Calculated properties

compound, method, net magnetization [μB per atom]
CdCl2-type NiCl₂, rev-vdW-DF2, 0.67